Calculated properties

Task: estimate the r2SCAN result for an H atom (neighbours Ga at 1.57 Å (which has 3 O), Zn at 1.95 Å (4 O); nearest O at 2.36 and 2.57 Å) at an O vacancy with one H 3.3 Å away (charge 0; as H on metal; the missing O was bonded to 1 Ga and 3 Zn; the metals nearest to the vacant site are Ga at 1.7 Å, In at 1.9 Å, Zn at 2.2 Å, Ga at 3.3 Å and In at 3.8 Å) in amorphous 3:2:1 indium-gallium-zinc oxide (remark: not checked against measurements; a learned potential made the glass; this form is never the stable one in HSE06).
Answer: isotropic ¹H HFCC 7.3 MHz, principal ¹H hyperfine coupling constant of least magnitude 6.0 MHz, second-strongest principal hyperfine coupling to the hydrogen-1 nucleus 6.3 MHz and largest-magnitude principal value of the ¹H hyperfine tensor 9.7 MHz